DFT results

Nb4GaAlC2 (P-6m2) by DFT-r2SCAN → nearest neighbours (Nb–C) 2.18 Å, nearest neighbours (Nb–Ga) 2.83 Å, nearest neighbours (Nb–Al) 2.87 Å
trigonal CaEuAu2Sb2 (P3m1) by r2SCAN+rVV10 → nearest neighbours (Au–Sb) 2.71 Å, nearest neighbours (Ca–Au) 3.17 Å, nearest neighbours (Eu–Au) 3.29 Å
triclinic C10H9BrO5 (P-1) by r2SCAN+rVV10 → nearest neighbours (C–H) 1.08 Å, nearest neighbours (C–O) 1.21 Å, nearest neighbours (C–C) 1.37 Å, nearest neighbours (C–Br) 1.89 Å
orthorhombic Sc2CoPtGa4 (Amm2) by DFT-r2SCAN → nearest neighbours (Co–Ga) 2.43 Å, nearest neighbours (Ga–Ga) 2.50 Å, nearest neighbours (Pt–Ga) 2.55 Å, nearest neighbours (Sc–Co) 2.66 Å, nearest neighbours (Sc–Pt) 2.75 Å